Computed values

Formula & Case & Theory & Remark & Core-level Al 2p3/2 binding-energy shift (relative to the substrate's own line) [eV] \\
\hline
bare α-Al2O3(0001) & surface Al atom (bonded to 3 O, and to N of the adsorbate; 0.4 Å above the adsorbate-free surface's top heavy atom) beside intact adsorbed benzotriazole, coverage 0.73 per nm² & PBEsol ΔSCF on r2SCAN+rVV10 geometries & its lab check passed, but had no case like this & -0.27 \\